Computed values

Task: estimate the r2SCAN on HSE06 geometries result for an aluminum dopant on a zirconium site paired with a lanthanum dopant on a hafnium site in ordered Hf₀.₅Zr₀.₅O₂ in Pc, #7 (polar orthorhombic phase, Hf and Zr in alternate (001) planes, charge -1, spin 1/2, about C1 symmetry, nucleus: O with 2 Hf at 2.04 to 2.14 Å and 1 Zr at 2.16 Å, 4.6 Å from the atom with the most spin) (remark: this charge is never the stable one; in a test radical the isotropic part was over 25% off the all-electron value).
Answer: isotropic ¹⁷O hyperfine coupling a -6.68 MHz and axial ¹⁷O hyperfine coupling b (A∥ = a + 2b) -6.20 MHz

Q: What does PBEsol on HSE06 geometries give for a carbon dopant on an oxygen site paired with a titanium dopant on a hafnium site in polar orthorhombic HfO₂ in Pca2₁, #29 (charge -1, spin 1/2, on the O site with 3 Hf at a mean 2.10 Å, about C1 symmetry, nucleus: O with 2 Hf at 2.02 to 2.12 Å and 1 Ti at 2.10 Å, 2.66 Å from the atom with the most spin) (remark: this charge is never the stable one; the electron may be partly the host's own)?
A: The isotropic ¹⁷O hyperfine coupling a is -7.35 MHz, the axial ¹⁷O hyperfine coupling b (A∥ = a + 2b) is -7.16 MHz, the quadrupole coupling eQVzz/h of ¹⁷O is 1.51 MHz and the net spin on the atom (in its Voronoi cell) is 0.046 electrons.

Task: estimate the PBEsol on HSE06 geometries result for a calcium dopant on an aluminum site paired with a hafnium dopant on an aluminum site in α-Al₂O₃ (charge +2, spin 1, about C1 symmetry, nucleus: O with 4 Al at 1.87 to 2.20 Å and 1 O at 2.14 Å, with the most spin).
Answer: isotropic ¹⁷O hyperfine coupling a -16.5 MHz, axial ¹⁷O hyperfine coupling b (A∥ = a + 2b) -33.3 MHz, quadrupole coupling eQVzz/h of ¹⁷O -6.42 MHz and net spin on the atom (in its Voronoi cell) 0.415 electrons

Task: estimate the DD-PBE0 on HSE06 geometries result for La on Zr's site next to La on Zr's site in monoclinic ZrO2 in P21/c (charge -1, spin 1/2, about C1 symmetry, nucleus: O with 2 Zr at 2.09 to 2.15 Å and 2 La at 2.39 to 2.40 Å, 2.52 Å from the atom with the most spin) (remark: this charge is never the stable one).
Answer: isotropic ¹⁷O hyperfine coupling a -6.67 MHz, axial ¹⁷O hyperfine coupling b (A∥ = a + 2b) -9.46 MHz and net spin on the atom (in its Voronoi cell) 0.052 electrons